| Compound | System | Method | Remark | log10 of the relative uptake rate on Ru(0001) versus HfO$_{2}$ at 150 °C | log10 of the relative uptake rate on Ru(0001) versus HfO$_{2}$ at 250 °C | log10 of the relative uptake rate on Ru(0001) versus HfO$_{2}$ at 350 °C |
|---|---|---|---|---|---|---|
| bare Ru(0001) as against amorphous HfO$_{2}$ with 6.7 × 10¹⁴ OH/cm² | initial uptake of (cyclopentadienyl)tris(dimethylamido)hafnium after the inhibitor trimethylamine (100 Pa; a layer with a one-molecule gap in each cell wherever it stays), precursor at 10 Pa | transition-state theory on r2SCAN+rVV10 (no better than guessing on published processes) | this method missed its lab check on sticking probabilities; first steps on ideal surfaces, not a film's selectivity; one patch of a glass that a learned potential made; this approach missed its lab check on selectivity; uptake on Ru(0001) may be too high | -2.8 | -4.4 | -5.4 |